Computed values

Q: What does r2SCAN+U give for Mn3NaO8 [No. 12]?
A: The volume is 12.4 Å³ per atom.

Q: What does r2SCAN give for Au2Ge2ScY [No. 156]?
A: The volume is 19.8 Å³ per atom.